{"compound": "K2NiBr3Cl", "space_group": "Immm", "method": "r²SCAN linear response, Monte Carlo", "Néel temperature from linear-response theory [K]": 230}
{"compound": "Li2CdSi", "space_group": "Pmma", "method": "DFT-r2SCAN", "total magnetic moment per atom [μB per atom]": 0.00}
{"compound": "YNi4Be", "space_group": "P6/mmm", "method": "DFT-PBEsol", "formation energy [eV/atom]": -0.42}
{"compound": "NaLiWO4", "space_group": "Cmcm", "method": "DFT-PBE", "total magnetic moment per atom [μB per atom]": 0.00}
{"compound": "Hg2CdSe2Cl2", "space_group": "P1", "system": "without spin polarization", "method": "DFT-PBE", "crystal density [g/cc]": 5.82, "cohesive energy of the solid [eV/atom]": 1.91}
{"compound": "Hg2PtBr6", "space_group": "P-1", "method": "DFT-HSE06", "calculated direct band gap [eV]": 2.05}
{"compound": "Ca3Al2Ir2O12", "space_group": "P1", "method": "r²SCAN+rVV10", "calculated electronic band gap [eV]": 0.11}
{"compound": "LuThBi", "space_group": "I4/mmm", "method": "r²SCAN+rVV10", "formation energy [eV/atom]": -0.55}
{"compound": "Cu2InGaSe4", "space_group": "I-4", "method": "r²SCAN+rVV10", "crystal density [g/cc]": 5.70, "signed distance to the hull of all other phases (positive above) [meV per atom]": 4, "cohesive energy of the solid [eV/atom]": 3.64}
{"compound": "TiP2S6", "space_group": "Fdd2", "method": "DD-r²SCANH", "Eg^dir − Eg (DD-r2SCANH) [eV]": 0.03}
{"compound": "Cu2B2SeS3", "space_group": "C2", "method": "r²SCAN+rVV10", "formation energy [eV/atom]": -0.39}
{"compound": "BaGa4Te5", "space_group": "C2/m", "method": "r²SCAN+rVV10", "calculated direct band gap [eV]": 1.38}